We ran the Boltzmann equation for a metal (on r2SCAN's electron-phonon coupling, with PBEsol's spin-orbit correction) on tetragonal ordered TaGe0.5Si1.5 [#99] (spin-orbit: if heavy) and found that its phonon-limited electrical resistivity at 300 K (r2SCAN, including any spin-orbit correction) is 10.92 μΩ cm, its ρ_ph(300 K) along the best-conducting direction (r2SCAN, SOC-corrected where applicable) is 9.72 μΩ cm, its ρ_max/ρ_min over directions (r2SCAN, SOC-corrected where applicable) is 1.49, its electron λ_mfp (300 K, r2SCAN, any SOC correction applied) is 13.1 nm, its r2SCAN Drude scattering time τ of electrons at 300 K, including any SOC correction is 14.3 fs and its 300 K resistivity of 8-nm-wide square nanowires from r2SCAN, corrected for spin-orbit interaction where applicable is 26.2 μΩ cm.
When ZrTiN2 [R-3m] (spin-orbit: if heavy) is calculated with phonons alone in r2SCAN, at 300 K, the phonon-limited electrical resistivity at 300 K (r2SCAN, including any spin-orbit correction) is 19.27 μΩ cm and the electron λ_mfp (300 K, r2SCAN, any SOC correction applied) is 3.7 nm.
We ran phonons alone in r2SCAN, at 300 K on C49 ZrSi2 (spin-orbit: if heavy) and found that its phonon-limited electrical resistivity at 300 K (r2SCAN, including any spin-orbit correction) is 16.90 μΩ cm and its electron λ_mfp (300 K, r2SCAN, any SOC correction applied) is 15.1 nm.
When hexagonal Sc2Ti3B10 [#191] (spin-orbit: if heavy) is calculated with phonons alone in r2SCAN, at 300 K, the phonon-limited electrical resistivity at 300 K (r2SCAN, including any spin-orbit correction) is 10.93 μΩ cm and the electron λ_mfp (300 K, r2SCAN, any SOC correction applied) is 17.6 nm.
When trigonal Ti2CH2 [#164] (spin-orbit: if heavy) is calculated with phonons alone in r2SCAN, at 300 K, the phonon-limited electrical resistivity at 300 K (r2SCAN, including any spin-orbit correction) is 8.02 μΩ cm and the electron λ_mfp (300 K, r2SCAN, any SOC correction applied) is 24.9 nm.
When CsCl-type LiAg [#221] (spin-orbit: if heavy) is calculated with phonons alone in r2SCAN, at 300 K, the phonon-limited electrical resistivity at 300 K (r2SCAN, including any spin-orbit correction) is 7.64 μΩ cm and the electron λ_mfp (300 K, r2SCAN, any SOC correction applied) is 14.2 nm.
When cubic Sc2TcAu [#225] (spin-orbit: if heavy) is calculated with the Boltzmann equation for a metal (on r2SCAN's electron-phonon coupling, with PBEsol's spin-orbit correction), the phonon-limited electrical resistivity at 300 K (r2SCAN, including any spin-orbit correction) is 8.84 μΩ cm, the ρ_ph(300 K) along the best-conducting direction (r2SCAN, SOC-corrected where applicable) is 8.84 μΩ cm, the ρ_max/ρ_min over directions (r2SCAN, SOC-corrected where applicable) is 1.00, the electron λ_mfp (300 K, r2SCAN, any SOC correction applied) is 25.2 nm, the Drude transport lifetime τ_tr at T = 300 K is 44.8 fs and the 300 K resistivity of 8-nm-wide square nanowires from r2SCAN, corrected for spin-orbit interaction where applicable is 29.0 μΩ cm.
When tetragonal Na2AgAl4Ge2 [#139] (spin-orbit: if heavy) is calculated with phonons alone in r2SCAN, at 300 K, the phonon-limited electrical resistivity at 300 K (r2SCAN, including any spin-orbit correction) is 24.26 μΩ cm and the electron λ_mfp (300 K, r2SCAN, any SOC correction applied) is 15.6 nm.
When HfTiN [Cmmm] (spin-orbit: if heavy) is calculated with the Boltzmann equation for a metal (on r2SCAN's electron-phonon coupling, with PBEsol's spin-orbit correction), the phonon-limited electrical resistivity at 300 K (r2SCAN, including any spin-orbit correction) is 31.57 μΩ cm, the ρ_ph(300 K) along the best-conducting direction (r2SCAN, SOC-corrected where applicable) is 17.22 μΩ cm, the ρ_max/ρ_min over directions (r2SCAN, SOC-corrected where applicable) is 3.18, the electron λ_mfp (300 K, r2SCAN, any SOC correction applied) is 5.1 nm, the Drude transport lifetime τ_tr at T = 300 K is 11.2 fs and the 300 K resistivity of 8-nm-wide square nanowires from r2SCAN, corrected for spin-orbit interaction where applicable is 22.8 μΩ cm.
We ran phonons alone in r2SCAN, at 300 K on orthorhombic CoNi2Si6 [#63] (spin-orbit: if heavy) and found that its phonon-limited electrical resistivity at 300 K (r2SCAN, including any spin-orbit correction) is 6.29 μΩ cm and its electron λ_mfp (300 K, r2SCAN, any SOC correction applied) is 32.4 nm.
We ran phonons alone in r2SCAN, at 300 K on rhombohedral LiCa2Pd3 [#166] (spin-orbit: if heavy) and found that its phonon-limited electrical resistivity at 300 K (r2SCAN, including any spin-orbit correction) is 11.12 μΩ cm and its electron λ_mfp (300 K, r2SCAN, any SOC correction applied) is 17.2 nm.
We ran phonons alone in r2SCAN, at 300 K on tetragonal SrLaSe2 [#123] (spin-orbit: if heavy) and found that its phonon-limited electrical resistivity at 300 K (r2SCAN, including any spin-orbit correction) is 20.26 μΩ cm and its electron λ_mfp (300 K, r2SCAN, any SOC correction applied) is 11.2 nm.